Computed values

1. reaction Ru(CH2CHCHCH2)(PhEt)* + O* → Ru(CH2CHCHCH)(PhEt)* + OH* on Ru(10-11), PhEt: ethylbenzene: rev-vdW-DF2 length of the breaking C-H bond in the transition state 1.46 angstrom, H-O separation at the saddle point for the nascent bond 1.28 angstrom, imaginary frequency of the transition state (magnitude, rigid slab) 1596 1/cm, transition-state net Bader charge of the adsorbate -1.33 e, ZPVE correction to the forward barrier height -0.13 eV